Simulation summary

Calculations on the P42/nmc tetragonal modification of ZrO$_2$ (lattice-matched to the polar phase's (001) plane under +1% biaxial strain, in its own preferred orientation by energy) with r2SCAN+rVV10 yield a mean Bader net atomic charge on zirconium of 2.69 e and a mean Bader net atomic charge on oxygen of -1.35 e.